Crystal & Symmetry & Case & Method & WF [eV] \\
\hline
CaIrO3 & - & (001) film, about 10 Å thick, with Se for the outermost O & DFT-PBEsol & 4.29 \\
BaRhGe3 & I4mm & (100) surface, 6.8 Å film & DFT (LDA) & 3.50 \\
CN$_{2}$Ti$_{2}$V & I4/mmm & (001) slab, slab thickness = 12.7 Å & DFT-r2SCAN & 2.99 \\
AsGaHf$_{4}$N$_{2}$ & P-6m2 & (11-20) slab, slab thickness = 6.6 Å & DFT-PBEsol & 3.50 \\